DFT results

r2SCAN+rVV10 gives Tl2BeSnTe4 (I-42m) a ΔE_f of -0.33 eV per atom.
PBEsol predicts that tetragonal Ba₃Lu₂O₆ (I4/mmm) has a ΔE_f of -3.07 eV per atom.
r²SCAN predicts that tetragonal Zr₂TiO₆ (P4₂/mnm) has a ΔE_f of -3.54 eV per atom.
r2SCANh gives hexagonal Al₂BP₃O₁₂ (P6₃/m) a ΔE_f of -2.75 eV per atom.
r²SCAN gives Hf5C4N (Immm) a ΔE_f of -1.30 eV per atom.
r²SCAN predicts that Sn3Te4 (Pm-3m) has a ΔE_f of -0.08 eV per atom.
r²SCAN predicts that MgIn2O4 (Pnma) has a ΔE_f of -2.01 eV per atom.
r²SCAN gives cubic Mn₂Sc₂O₇ (Fd3̄m) a ΔE_f of -2.87 eV per atom.